Simulation summary

Calculations on Mg migration by the interstitial mechanism in Mo2N (I41/amd) with r2SCAN (remark: not checked against measurements; the host's order may not be its lowest; the perfect host can distort, which makes this less sure; the ideal crystal is unstable in this method; a lower path may be missing) yield a migration barrier (in all three dimensions) of 0.64 eV and a solution energy at the highest saddle (against bulk Mg) of 6.40 eV.